Simulation summary

Cu [Fm-3m], solute Mn on the (111) surface, unreconstructed, with the B step (close-packed, with a triangular microfacet), on the vicinal (332) surface with terraces 11.7 Å wide, one Mn per 7.6 Å of step, with Mn in place of a top-layer Cu atom in the terrace's middle / PBEsol / atomic magnetic moment of manganese 3.8 μ_B
TiC [Fm-3m], Mn migration by the vacancy mechanism, on C's site, paired with a vacancy of C / r2SCAN / Mn magnetic moment in the lowest-energy configuration 2.47 μ_B / ground-state relaxation volume 12.0 Å3 / minimum Mn-Ti distance in the ground state 2.14 Å / minimum Mn-C distance in the ground state 2.26 Å